Computed values

| Compound | Method | Remark | Result |
|---|---|---|---|
| the reaction CH3NC(CH3)NC* → CH2NC(CH3)NC* + H* on Ru(10-15) | harmonic transition-state theory on optB88-vdW//rev-vdW-DF2 | the same calculation in rev-vdW-DF2 missed its lab check on barriers | base-10 logarithm of the forward reaction rate constant in s⁻¹ at 200 °C 8.4; base-10 logarithm of the forward reaction rate constant in s⁻¹ at 300 °C 9.1; base-10 logarithm of the forward reaction rate constant in s⁻¹ at 400 °C 9.5; log10 of the reverse reaction rate per site in s⁻¹ at unit coverages and 300 °C 5.3 |
| N2H4* → 2 NH2* on Rh(211) | harmonic transition-state theory on rev-vdW-DF2 | this method missed its lab check on barriers | base-10 logarithm of the forward reaction rate constant in s⁻¹ at 200 °C 10.5; base-10 logarithm of the forward reaction rate constant in s⁻¹ at 300 °C 11.0; base-10 logarithm of the forward reaction rate constant in s⁻¹ at 400 °C 11.4; log10 of the reverse reaction rate per site in s⁻¹ at unit coverages and 300 °C -8.2; common logarithm of the reaction probability per molecule striking the surface from the gas at 300 °C 0.0 |
| the reaction CH3CH2CH3* → CH3CH2CH2* + H* on Mo(321) | harmonic transition-state theory on optB88-vdW//rev-vdW-DF2 | the same calculation in rev-vdW-DF2 missed its lab check on barriers | base-10 logarithm of the forward reaction rate constant in s⁻¹ at 200 °C 7.9; base-10 logarithm of the forward reaction rate constant in s⁻¹ at 300 °C 8.7; base-10 logarithm of the forward reaction rate constant in s⁻¹ at 400 °C 9.3; log10 of the reverse reaction rate per site in s⁻¹ at unit coverages and 300 °C 0.3; common logarithm of the reaction probability per molecule striking the surface from the gas at 300 °C -3.0 |
| Ir(CH2CHCH2)(CH2CCH2)* dissociation into Ir(CH2CHCH2)* and CH2CCH2* on Ir(211) | harmonic transition-state theory on optB88-vdW//rev-vdW-DF2 | the same calculation in rev-vdW-DF2 missed its lab check on barriers | base-10 logarithm of the forward reaction rate constant in s⁻¹ at 200 °C 5.5; base-10 logarithm of the forward reaction rate constant in s⁻¹ at 300 °C 6.9; base-10 logarithm of the forward reaction rate constant in s⁻¹ at 400 °C 7.8; log10 of the reverse reaction rate per site in s⁻¹ at unit coverages and 300 °C 5.4 |